First-principles data

r²SCAN + harmonic transition-state theory gives B migration by the interstitial mechanism in Pd2Si [P-62m] (in the fastest direction, nearly isotropic, under 1 bar each of B2H6 and H2, as if the solution stayed dilute and no compound formed) (remark: not checked against measurements) a log10 of the permeability in atoms/(m s) (100 °C) of -1.7.
r²SCAN+rVV10 + harmonic transition-state theory on rescaled r²SCAN geometries and vibrations predicts that interstitial F diffusion in cubic titanium(IV) carbide (TiC) [No. 225] (ground state F on a C site with the C atom pushed out, 1 bar F2, dilute limit, no compound formation) (remark: not checked against measurements; one saddle of the network is mostly a move of host atoms, with an assumed prefactor; a lower path may have been missed; beyond the dilute limit, so only a formal value) has a log10 of the permeability in atoms/(m s) (100 °C) of -33.6, a log10 of the permeability in atoms/(m s) (400 °C) of -10.4 and a log10 of the permeability in atoms/(m s) (800 °C) of 0.7.